Simulation summary

We ran HSEsol on Cs2PbF6 (space group P-3m1) and found that its computed minimum direct band gap is 6.02 eV, its volumetric mass density is 5.56 g cm⁻³ and its ΔE vs. competing phases is -65 meV/atom. When Na3LaSb2 (space group P21/m) is calculated with DFT-HSE06, the computed minimum direct band gap is 1.50 eV. When orthorhombic Tl4CsBrF4 (space group Cmmm, #65) is calculated with DFT-HSE06, the computed minimum direct band gap is 3.66 eV. We ran DFT-HSE06 on triclinic HgB2S4 (space group P-1, #2) and found that its computed minimum direct band gap is 3.70 eV. When monoclinic Fe3NiO6 (space group P21, #4) is calculated with r2SCAN+U, the computed minimum direct band gap is 0.55 eV. We ran DFT-r2SCAN on orthorhombic RhMnCdO4 (space group Imma, #74) and found that its computed minimum direct band gap is 0.43 eV. We ran r2SCAN+D4 on triclinic Hg5O4Cl2 (space group P-1, #2) and found that its computed minimum direct band gap is 1.83 eV. When SrCuF4 (space group I4/mcm) is calculated with DFT-HSE06, the computed minimum direct band gap is 5.63 eV.